First-principles data

Calculations on SrIrNiSb<sub>2</sub>(100) (No. 129) (6.8 Å thin film) with r²SCAN yield a surface energy of 0.9 J/m².

Calculations on YIr<sub>2</sub>P<sub>2</sub>(100) (No. 129) (8.2 Å thin film) with HSE06 (remark: doubtful: it includes the strain energy of another functional's geometry) yield a surface energy of 1.4 J/m².

With r²SCAN+SOC, we obtain for a neutral Pt-on-Au antisite in Y3Pt2Au3 (P31m) (24-atom cell) a density of states within about 0.4 eV of the Fermi level of 0.518 states/eV per atom.

Calculations on Zr<sub>3</sub>Cu<sub>5</sub> (No. 123) with PBEsol yield a volume of 15 Å³ per atom.